Calculations on orthorhombic BaIrGaGe2 (barium iridium gallium germanide) (Imm2) with r2SCAN meta-GGA yield a theoretical density of 8.39 g/cm^3, an energy above the lowest-energy combination of other phases of 55 meV atom⁻¹, a cohesive energy per atom of 4.51 eV atom⁻¹ and an electronic DOS g(EF) of 0.44 per eV per atom.
Calculations on Ba2HgTeO6 (I4/m) with r²SCAN+rVV10 yield a calculated bandgap energy of 0.98 eV.